First-principles data

## ZnSnGe₂O₇ (space group C2, #5)
mBJ results
hole effective mass mh* harmonically averaged over directions: 2.485 m_e

## EuMn₂Sb₂ (space group P3m1, #156), external pressure of 6 GPa
PBE results
net magnetic moment μ: 1.38 μ_B/atom

## MgGeN2 (space group R3m)
r2SCAN results
average volume per atom: 11.9 Å³ per atom

## MnS (space group P63/mmc), at 2 GPa
PBE results
N(E) within ~0.2 eV of EF: 0.673 states/eV per atom
mean carrier speed at the Fermi energy: 3.486 10⁵ m/s
spin polarization near EF: -18.64 %
maximum site-projected spin moment: 2.088 Bohr magnetons
experimental value: MnS (α, Fm-3m) at ambient pressure: ordered moment 5 μB (for Mn, 4.2 K)

## 24R-SiC, biaxially strained by -1.5% in the (0001) plane
PBEsol results
calculated lowest direct band-gap energy E_dir: 2.684 eV
experimental value: unstrained SiC (cubic, F-43m): smallest direct gap 6.0 eV (300 K)

## Pd2V2GeSi3 (space group Pm)
PET-OMat-S (machine-learned potential) results
average volume per atom: 14.9 Å³ per atom

## LuNbO₄ (space group P-4m2, #115)
r2SCAN results
average volume per atom: 11.2 Å³ per atom

## TaMoSb₂Cl₂ (space group P-6m2, #187)
WC results
calculated bandgap: 0.00 eV